DFT results

Compound  Space group  System  Theory  Sn Mössbauer isomer shift with respect to CaSnO₃ or SnO₂ [mm/s]  Mössbauer quadrupole splitting of tin [mm/s]  EFG tensor eigenvalue Vzz for Sn [×10²¹ V/m²]  EFG asymmetry (Sn)
K₂SnTe₃  Cmce  119Sn Mössbauer spectrum  r2SCAN+rVV10  1.89  -0.68  8.00  0.37